Computed values

| crystal | symmetry | system | functional | computed bandgap [eV] |
|---|---|---|---|---|
| tetragonal SrC₂ | - | -3% biaxial strain in the (001) plane | PBEsol | 1.14 |
| Zr₂N₂Se | #194 | - | HSE06 | 1.14 |
| KC | #189 | - | MGGAC | 4.36 |
| RbMgSbBr6 | P312 | - | HSE06 | 3.82 |
| PbMg₄S₃Se₂ | #12 | - | HISS+SOC | 2.40 |
| Ba₂Sr₂AsSbBr₂ | #10 | - | HSE06 | 1.59 |
| TiNbMo2 | Pm | - | revTPSS | 0.00 |
| scheelite CaWO₄ | - | - | LC-ωPBE+SOC | 11.35 |